1. Sn4BiAsP (P21/m, no. 11): HSE06 (remark: doubtful: it includes the strain energy of another functional's geometry) enthalpy of mixing ΔH_mix from the R-3m end members Sn4BiP2 and Sn4BiAs2 0.024 meV per atom
2. Mn2In3 (P4/m, no. 83): r2SCAN (remark: not the ground state) mean atomic volume 20.3 Å^3/atom
3. WRu3 (I4/mmm), (100) surface, 9.5 Å film: HSE06 work function Φ 4.59 eV
4. Ni2AuSe3 (P-3m1), Pt substituting for Ni (6-fold site), 1 in 12: PET-OMat-S (machine-learned potential) substitution energy -0.14 eV
5. Na2SrPbCl6 (R3, no. 146), neutral Na-on-Sr antisite defect (Na_Sr), 40-atom cell: vdW-DF2 net spin magnetic moment per cell 0.998 Bohr magnetons, highest spin magnetic moment among all atomic sites 0.066 Bohr magnetons
6. BaNiSn (110) (P213, no. 198), 9.7 Å film: r2SCAN work function Φ 2.47 eV
7. CsTlTe (11-20) (P3m1, no. 156), 12.4 Å film: r2SCAN surface energy per unit area 0.13 J/m^2
8. Sr2CaCr3Ni3P6 (F222, no. 22): WC calculated electronic band gap 0.00 eV